r2SCAN+rVV10 predicts that the etch step (*O)Si(OH)3 + H2O(g) → *OH + Si(OH)4(g) (H2O breaking the last Si-O back bond; once the site has reacted with 1 H2O) on amorphous SiO2 with 4.1 OH per nm² (at a site where one Si atom starts bonded to O at 1.61, O at 1.62, O at 1.63, O at 1.64 Å, 1.45 nm² cell) (remark: this method missed its lab check on barriers; a higher saddle may lie on the way; one patch of a glass that a learned potential made; one site of one small amorphous model; the surface is metastable, as it has a lower form) has an intrinsic barrier from the adsorbed state of 1.62 eV, a saddle-point energy relative to the separated reactants of 0.83 eV, an E_a,rev (from the adsorbed products) of 1.27 eV and an overall energy barrier, desorption included (largest energy rise from any state to any later state) of 1.67 eV.
rev-vdW-DF2//r2SCAN+rVV10 gives the reaction SbH3(g) → SbH2* + H* (dissociative adsorption) at two bonded surface atoms (bare Si and bare Si) on hydrogen-passivated silicon (110) surface outside the reaction site (A = 1.25 nm² per surface cell) (remark: r2SCAN+rVV10 missed its lab check on barriers) a forward reaction barrier from the adsorbed state of 0.14 eV, a ΔE_TS with reactants at infinite separation as reference of -0.35 eV and a reverse barrier height E_b,rev of 2.18 eV.